Sr2Sb(100) surface (space group I4/mmm, #139), 12.4 Å slab; r2SCAN; surface energy γ 0.5 J m⁻²
Fe3CoPt4(110) surface (space group P4/mmm, #123), 3.8 Å slab; WC (remark: doubtful: it includes the strain energy of another functional's geometry); surface energy γ 2.7 J m⁻²
CoCu5Al4(010) surface (space group C2/m, #12), 4.0 Å slab; r2SCAN; surface energy γ 1.5 J m⁻²
Ti3Au4Al (space group I4/mmm), (100) surface, 4.4 Å film; r2SCAN (remark: doubtful: it includes the strain energy of another functional's geometry); surface energy γ 1.4 J m⁻²
Ag2GeS2Se(100) surface (space group Cmc21, #36), 5.9 Å slab; PET-OMat-S (machine-learned potential); surface energy γ 0.1 J m⁻²
Mg3Au2Zn(101) surface (space group P4/mmm, #123), 9.4 Å slab; PBEsol; surface energy γ 1.2 J m⁻²
PtBiS(001) surface (space group P213, #198), 9.4 Å slab; PET-MAD-S 1.6 (machine-learned potential); surface energy γ 0.5 J m⁻²
Ta2NbWC2(11-20) surface (space group P3m1, #156), 6.2 Å slab; r2SCAN; surface energy γ 3.6 J m⁻²
LaInOSe2(110) surface (space group Aem2, #39), 10.6 Å slab; PBEsol; surface energy γ 0.6 J m⁻²
RbKCd2As2(11-20) surface (space group P-3m1, #164), 11.3 Å slab; PBEsol; surface energy γ 0.5 J m⁻²
Ta5Mo2(100) surface (space group I4/mmm, #139), 6.4 Å slab; PBEsol; surface energy γ 3.3 J m⁻²
Co3Zn(10-10) surface (space group R-3m, #166), 5.8 Å slab; r2SCAN; surface energy γ 2.1 J m⁻²
Nb8Ni(110) surface (space group I4/mmm, #139), 20.3 Å slab; PET-OMat-S (machine-learned potential); surface energy γ 2.2 J m⁻²
Co2NiAg(110) surface (space group P4mm, #99), 7.3 Å slab; MACE-MPA-0 (machine-learned potential); surface energy γ 1.6 J m⁻²
BaSrTe2 (space group R3m), (11-20) surface, 11.7 Å film; LDA (remark: doubtful: it includes the strain energy of another functional's geometry); surface energy γ 0.6 J m⁻²
CV2(001) surface (space group Pbcn, #60), 5.0 Å slab; r2SCAN; surface energy γ 3.4 J m⁻²
CaYCu2Ga4(010) surface (space group Amm2, #38), 10.6 Å slab; HSEsol (remark: doubtful: it includes the strain energy of another functional's geometry); surface energy γ 1.4 J m⁻²
Cd2ZnSeTe2 (space group I-4m2), (100) surface, 8.8 Å film; PBEsol; surface energy γ 0.3 J m⁻²
rubidium silver bismuth chloride(100) surface (space group I4/m, #87), 11.0 Å slab; HSE06; surface energy γ 0.2 J m⁻²
perovskite ScVO3(001) surface, 10.0 Å slab; r2SCAN; surface energy γ 1.8 J m⁻²
PbCl2-type europium(II) chloride(010) surface, 8.8 Å slab; MACE-MPA-0 (machine-learned potential); surface energy γ 0.1 J m⁻²
LuLaO2(11-20) surface (space group R-3m, #166), 6.7 Å slab; r2SCAN+D4; surface energy γ 1.7 J m⁻²
Mg2HfGa5(100) surface (space group I4/mmm, #139), 10.0 Å slab; HISS (remark: doubtful: it includes the strain energy of another functional's geometry); surface energy γ 1.0 J m⁻²
Sc4BBrCl4(010) surface (space group C2/m, #12), 7.1 Å slab; PBEsol; surface energy γ 1.0 J m⁻²
Ti2GeN(11-20) surface (space group R-3m, #166), 4.5 Å slab; HSE06 (remark: doubtful: it includes the strain energy of another functional's geometry); surface energy γ 1.8 J m⁻²
CaMg2Zn9 (space group C2/m), (100) surface, 4.2 Å film; HSE06 (remark: doubtful: it includes the strain energy of another functional's geometry); surface energy γ 0.9 J m⁻²
Co5Pd (space group P-3m1), (10-10) surface, 4.4 Å film; SevenNet-l3i5 (machine-learned potential); surface energy γ 2.1 J m⁻²
CaAl4(100) surface (space group I4/mmm, #139), 10.7 Å slab; r2SCAN+D4 (remark: doubtful: it includes the strain energy of another functional's geometry); surface energy γ 0.9 J m⁻²
CuMoO4 (space group Cmcm), (110) surface, 14.4 Å film; HSE06; surface energy γ 2.1 J m⁻²
Na2ZnPH(100) surface (space group P21/m, #11), 12.0 Å slab; PET-MAD-S 1.6 (machine-learned potential); surface energy γ 0.3 J m⁻²
Cs2MgBr4(100) surface (space group I4/mmm, #139), 10.7 Å slab; PET-MAD-S 1.6 (machine-learned potential); surface energy γ 0.2 J m⁻²
ZrIrCoZn(110) surface (space group F-43m, #216), 4.3 Å slab; PBEsol; surface energy γ 1.9 J m⁻²